HCOOH* → CHOH* + O* on Ru(101̄5) at a p-cymene precoverage of 0.6 nm⁻², 1.69 nm² cell, cymene: p-cymene
functional: harmonic transition-state theory on RPBE//rev-vdW-DF2
remark: the barrier may be far too high, as the path may not begin at the reactant's lowest pose; the search may have missed a lower arrangement of the layer; any barrier to entering the layer is left out
log10 of the reactive uptake coefficient at 300 °C, excluding site blocking by the layer: -7.7

hafnia (HfO₂) (Pca2₁, orthorhombic), N–Al complex (N_O–Al_Hf), charge -1, spin 1/2, on the O site with 3 Hf at a mean 2.10 Å, about C1 symmetry, nucleus: O with 4 Hf at 2.12 to 2.27 Å, 2.91 Å from the atom with the most spin
functional: HSE06
remark: the electron may be partly the host's own
p contribution to the site's PAW-sphere spin magnetisation: 0.014 electrons

β-Si3N4(0001) with 6.0 NH2 and 6.0 NH per nm², band of the antisymmetric Si-N stretch of N bonded to two C and Si (mixed with the symmetric N-C stretch of CH3 bonded to N; one mode per cell) at the reacting site after the step N-H* + SiMe2(NMe2)2 → N-SiMe(NMe2)2* + CH4, 1.5 nm² cell
functional: rev-vdW-DF2
remark: the product may have lower forms
mean bond distance of the stretching bonds: 1.750 Å

one B atom on free-standing single-layer 1H-WS₂ with an opposite-face S divacancy of minimal separation, where it lands
functional: RPBE-D3(0) on r²SCAN+rVV10 geometries
net magnetic moment: 1 μB

aluminum (Al) (Fm3̄m, cubic), Ag diffusing by the vacancy mechanism, on Al's site, paired with a vacancy of Al
functional: RPBE on r²SCAN geometries
remark: not checked against measurements
migration energy for three-dimensional diffusion: 0.60 eV
peak energy of the highest impurity–vacancy exchange step, measured from the most strongly bound impurity–vacancy pair: 0.44 eV
Eb(solute–vacancy), with Eb > 0 for attraction: 0.04 eV

gas-phase ligand exchange Ta((CH3)3CN)(N(CH3)2)3 + BCl3 → Ta((CH3)3CN)(N(CH3)2)2Cl + BCl2N(CH3)2
functional: ωB97X-D3(BJ)
ΔS_rxn at 298 K and 1 bar: 12.3 J/(mol K)
ΔZPE of reaction: 7.5 kJ/mol

molybdenum mononitride (MoN) (Pnma, orthorhombic), V_Mo–Cl complex, Cl next to 5 Mo and 6 N, host N displaced off the lattice sites
functional: r²SCAN
remark: rough, from a coarse k-mesh
defect relaxation volume: 12.5 Å^3

beta-gallium(III) oxide (C2/m, monoclinic), Zr–Ca complex (Zr_Ga–Ca_Ga), charge +1, spin 1/2, on the Ga site with 6 O at a mean 2.00 Å and the Ga site with 6 O at a mean 2.00 Å, about C1 symmetry, nucleus: Ga with 6 O at 1.93 to 2.07 Å, 2.07 Å from the atom with the most spin
functional: HSE06
remark: the isotropic part lacks core polarization
⁶⁹Ga isotropic hyperfine coupling: -43.9 MHz
dipolar hyperfine coupling T(⁶⁹Ga) (A∥ = A_iso + 2T): -0.61 MHz

aqueous [Co(C5HF6O2)(H2O)4]⁺, octahedral, quartet, ligand bound by 2 carbonyl O; ligand, in any protonation state: hexafluoroacetylacetonate
functional: B3LYP-D4/C-PCM with no outer waters
bond length between Co and the ligand's carbonyl O: 2.060 Å
shortest Co–OH2 bond length: 2.119 Å
maximum Co–O(water) bond length: 2.143 Å

gaseous AlH(NMe3), name: hydrido(trimethylamine)aluminium
functional: binary-encounter-Bethe (BEB) theory on Hartree-Fock orbitals with an ωB97M-V threshold
remark: this method missed its lab check
maximum total electron ionization cross section σ_max: 14.8 Å²

amorphous solid Ti₄₅Al₃₀N₂₅, melt-quenched
functional: PBEsol
remark: a learned potential made the glass
typical distance from N to the nearest atom of the same element: 2.75 Å
characteristic distance from N to its nearest Al neighbour: 2.71 Å
characteristic distance from N to its nearest Ti neighbour: 1.99 Å
typical distance from Al to the nearest atom of the same element: 2.61 Å
characteristic distance from Al to its nearest Ti neighbour: 2.69 Å
typical distance from Ti to the nearest atom of the same element: 2.76 Å

O-vacancy–N complex near the interface of non-crystalline Al₂O₃ on ZnO(112̄0), 0.5 Å into the amorphous Al2O3 from interface 1
functional: HISS
remark: one site in one model; a metastable level in HSE06; the glass itself may hold the carrier; the defect moves or rebonds away from this site; includes a wider rearrangement of the stack; the same calculation in HSE06 missed its lab check
(+4/+3) charge transition level above the VBM of ZnO: 0.28 eV

an O vacancy near the interface of GeO2 on Ge(001), 0.6 Å into the amorphous GeO2 from interface 1, total charge 0, reaction: among the atoms of Ge-Ge + NH3, a step that breaks N-H and forms Ge-H
functional: r²SCAN
remark: one path at one site in one model; an end point may not be fully relaxed; not checked against measurements
final-state energy, EFS, with the bare neutral site and NH₃ in the gas phase as the energy zero: -0.57 eV

Si₃H₈ adsorbed on silicon-terminated NbSi₂(101̄2) after deposition of 13.7 at./nm² of silicon, 1.53 nm² cell
functional: rev-vdW-DF2
remark: the layer has a lower arrangement that the search missed
Bader net charge Q_ads: -0.05 e
change in work function due to adsorption: -0.07 eV
highest adsorbate normal-mode frequency (harmonic approximation): 2155 cm⁻¹

Si(100)-(2×1):OH,H (1 OH + 1 H per dimer, all OH on one side of the row), reaction O-H* + O-Zr(C5H5)(NMe2)2* → (O)2Zr(C5H5)(NMe2)* + HNMe2 (later ligand exchange; following O-H* + ZrCp(NMe2)3 → O-Zr(C5H5)(NMe2)2* + HNMe2; the grafted Zr is bonded to one O of the surface), 1.18 nm² cell
functional: HSE06-D3(BJ)//r²SCAN+rVV10
remark: not checked against measurements; may be largely strain
reaction energy ΔE with the products at infinite separation: 0.01 eV
ΔE to the adsorbed products (before desorption): -0.52 eV
desorption energy of the gaseous byproduct: 0.53 eV

upward diffusion of subsurface hydrogen at the Si/Ti-terminated (210) facet of TiSi, axes b < c < a, the most weakly bound atom of an adsorbed layer of 10.3 H atoms/nm² (10 per cell), with the others left on the surface, from its most stable site 2.15 to 4.3 Å deep to that up to 2.15 Å deep, no tunneling
functional: BEEF-vdW + harmonic transition-state theory on rescaled rev-vdW-DF2 geometries and vibrations
remark: not checked against measurements; the saddle leads to a state with another adatom moved
common logarithm of the first-order rate constant (s⁻¹) at 200 °C: 4.8
common logarithm of the first-order rate constant (s⁻¹) at 300 °C: 6.3
common logarithm of the first-order rate constant (s⁻¹) at 400 °C: 7.3

the aqueous cleavage of the Cd-S bond of Cd(OH)(H2O)2-SH (a cluster model of CdS) by HF, 3 further explicit waters, etchant at 1 mol/L, a path on which the metal first binds the new group
functional: r²SCAN-D4/SMD//B3LYP-D4
remark: this method missed its lab check; the metal has fewer neighbors than in many solids, so may react far more easily than its film; the metal may hold too few waters; ωB97M-V's barriers on metals are below measured ones
maximum Gibbs energy rise from the reactants or any minimum to a later transition state at 25 °C: 60.8 kJ/mol
per-bond log10 TST rate (rate in s⁻¹) for 1 M etchant at T = 25 °C: 2.1

amorphous indium gallium zinc oxide with an atomic ratio of In:Ga:Zn = 1:3:6, O atom (bonded to 1 In, 1 Ga and 2 Zn; 2.50 Å from the defect) at an O vacancy with one H 3.7 Å away (charge -1; as H on metal; the missing O was bonded to 1 Ga and 3 Zn; the metals nearest to the vacant site are Ga at 1.3 Å, Ga at 1.7 Å, Zn at 2.3 Å, Zn at 3.3 Å and Zn at 3.4 Å)
functional: LAK on r²SCAN geometries
remark: such values missed their lab check; a learned potential made the glass; metals trap two of the electrons, and in HSE06 such forms are almost never as stable as charge +1; the sign means little, as η is near 1
¹⁷O quadrupolar coupling constant C_Q: -1.65 MHz

Mn substituting for Al at the Σ7 (321)[1̄11] symmetric tilt grain boundary in CsCl-type NiAl, substituting for Al 1.1 Å from the boundary plane, one solute atom per 0.92 nm²
functional: r²SCAN
remark: not checked against measurements
ΔE_seg from a substitutional site in bulk NiAl (negative = attractive): -0.11 eV

amorphous indium gallium zinc oxide with an atomic ratio of In:Ga:Zn = 1:3:2, In atom (bonded to 6 O; 3.98 Å from the defect) at interstitial H (charge -1; as H on metal; nearest metals Zn at 1.7 Å, Zn at 1.7 Å, Ga at 2.6 Å, Ga at 3.0 Å and Zn at 3.6 Å)
functional: LAK on r²SCAN geometries
remark: such values missed their lab check, which had only other elements; a learned potential made the glass; usually not the lowest form at this charge
indium-115 quadrupolar coupling C_Q: 268 MHz

bixbyite indium(III) oxide (Ia3̄, cubic), Ti–Si complex (Ti_In–Si_In), charge +2, C1 symmetry
functional: RPBE at r²SCAN's lattice
mean Si–O distance (defect Si to 4 O neighbours): 1.709 Å

a-In-Ga-O (cation ratio In:Ga = 2:1), In atom (bonded to 6 O; 3.82 Å from the defect) at interstitial H (charge -1; as a hydroxyl; nearest metals In at 2.6 Å, In at 2.6 Å, Ga at 2.8 Å, Ga at 2.9 Å and In at 2.9 Å)
functional: HSE06 on r²SCAN geometries
remark: such values missed their lab check, which had only other elements; a learned potential made the glass; it may ionize in a larger cell; metals trap two of the electrons, and in HSE06 such forms are almost never as stable as charge +1; includes a lasting rearrangement of the glass
indium-115 quadrupolar coupling C_Q: 290 MHz

Ge(100)-(2×1), with one OH and one H on each dimer, and every OH on the same side of the row, band of the symmetric N-C stretch of CH3 bonded to N (3 modes per cell) at the reacting site after the step O-H* + Hf(NMe2)4 → O-Hf(NMe2)3* + HNMe2, 1.3 nm² cell
functional: r²SCAN+rVV10
remark: the product may have lower forms
harmonic wave number of the lowest-energy mode in the band: 948 cm⁻¹
ν̃_harm of the band's highest-wavenumber component: 983 cm⁻¹

pristine platinum (111) substrate, Cl atom (in Cl3MoO; bonded to Mo, and to Pt of the surface; one of 2 alike) of the adsorbed product of the step MoOCl4 → MoOCl3* + Cl*, coverage 0.94 per nm²
functional: RPBE ΔSCF on r²SCAN+rVV10 geometries
remark: its lab check passed, but had no case like this; the program warned about the relaxation's electronic state; the product may have lower forms
binding energy of the Cl 2p3/2 photoemission line (zero at the Fermi level, calibrated using one measured line): 198.16 eV

interstitial Rh in amorphous Ge₂As₃Se₅, charge -1, Fermi level at mid-gap, mean over cells' lowest sites
functional: PBEsol on r²SCAN geometries
remark: not checked against measurements; a learned potential made the glass; the guest binds to a flaw of the glass in some cells; the glass settled further in some cells
insertion energy relative to bulk Rh: -0.39 eV
solution energy relative to an isolated Rh atom: -7.07 eV

Ge4Se3S (P-1), Ru on Ge's site, an ordered alloy, on the 2i site with 1 S + 2 Se neighbours at a mean 2.53 Å
functional: r²SCAN+rVV10
remark: this charge state isn't settled
Bader charge of the Ru atom in charge state -2: 0.08 e

the gas-phase abstraction Ga(C2H5)3 + O → Ga(CH3CH)(C2H5)2 + OH
functional: ωB97M-V//ωB97X-D3(BJ)
H(products) − H(reactants) at 298 K: -38.7 kJ/mol
reaction free energy ΔG at 100 °C and 1 bar: -51.2 kJ/mol
reaction free energy ΔG at 200 °C and 1 bar: -54.9 kJ/mol
reaction free energy ΔG at 300 °C and 1 bar: -58.6 kJ/mol
reaction free energy ΔG at 400 °C and 1 bar: -62.4 kJ/mol

Al₀.₇₅Sc₀.₂₅N in the zinc blende structure with titanium occupying 8.33% of the cation sites and carbon 8.33% of the anion sites, stress-free, one quasi-random Al32Sc12Ti4C4N44 cell
functional: HSE06 on r²SCAN+rVV10 geometries
remark: not checked against measurements
ΔE_VBM with respect to the wurtzite phase (aligned at anion sites): -0.28 eV
shift of the conduction band minimum from its wurtzite-phase value, referenced to the anions: -0.62 eV

N_O near the a-HfO₂/a-InGa₃Zn₂O₈ interface, 0.6 Å into the amorphous InGa3Zn2O8 from interface 1, at a site bonded to 1 Ga + 1 Hf + 1 Zn, Fermi level at the VBM of amorphous InGa3Zn2O8, against N2 molecules and O2 molecules
functional: HISS
remark: one site in one model; not checked against measurements
ΔHf (q = 0): 4.65 eV
ΔHf (q = -1): 7.75 eV

titanium diboride (TiB₂) (P6/mmm, hexagonal), Li interstitial defect (Liᵢ)
functional: r²SCAN
remark: not checked against measurements; may not be converged with the cell's size
heat of solution of Li from bulk lithium: 6.39 eV

amorphous SiO₂ with a surface OH density of 4.1 nm⁻², reaction O-H* + O-SnI3* → (O)2SnI2* + HI (later ligand exchange; following O-H* + SnI4 → O-SnI3* + HI; the grafted Sn is bonded to one O of the surface), 1.45 nm² cell
functional: transition-state theory on HSE06-D3(BJ)//r²SCAN+rVV10
remark: r2SCAN+rVV10 missed its lab check on barriers; one patch of a glass that a learned potential made
log10 of the barrier-crossing rate constant (k in s⁻¹) at 100 °C: -7.4
log10 of the barrier-crossing rate constant (k in s⁻¹) at 200 °C: -3.2
log10 of the barrier-crossing rate constant (k in s⁻¹) at 300 °C: -0.4
log10 of the barrier-crossing rate constant (k in s⁻¹) at 400 °C: 1.5

COOH on Cp-precovered Mo(321) (2.4 Cp/nm²), 1.67 nm² cell
functional: optB88-vdW//rev-vdW-DF2
remark: the same calculation in rev-vdW-DF2 missed its lab check on clean surfaces; the layer has a lower arrangement that the search missed
formation energy (gas-phase references: H₂O, CH₄, H₂): 0.62 eV